Computed values

Q: What does r2SCAN give for K2TaSbO6 (#123)?
A: The enthalpy of formation is -2.32 eV atom⁻¹.

Task: estimate the MACE-MPA-0 (machine-learned potential) result for CoNi4Si10 (#12) (-1% biaxial strain parallel to (001)).
Answer: strain energy per atom 1.901 meV per atom and mean in-plane stress (negative in compression) -2.303 GPa

Task: estimate the PBE result for YSc2In2N5 (Imm2) (+0.5% uniaxial strain along [100]).
Answer: d_max from In to its first coordination shell 2.456 Å and mean strain normal to the load axis -0.112 %

Q: What does PBE give for Cr4NiP (#124)?
A: The maximum local spin moment is 0.000 μ_B.

Task: estimate the r2SCAN result for Hf8C5 (R-3m) (+2% biaxial strain in the (0001) plane).
Answer: ε⊥ (normal to the (0001) plane) -1.065 %

Task: estimate the PBEsol result for Mo3Ir (Pm-3n).
Answer: volume 15.0 Å³/atom

Q: What does PBEsol give for BAlNSb (Pmm2) (at 3 GPa)?
A: The density of states N(E) averaged over approximately EF ± 0.2 eV is 0.236 states/eV per atom and the average Fermi velocity is 7.397 10⁵ m/s.

Q: What does AM05 give for CuVSSe (Pmm2)?
A: The density of states N(E) averaged over approximately EF ± 0.2 eV is 0.443 states/eV per atom, the average Fermi velocity is 2.482 10⁵ m/s, the spin polarization near the Fermi level is 99.86 % and the maximum local spin moment is 1.885 μ_B.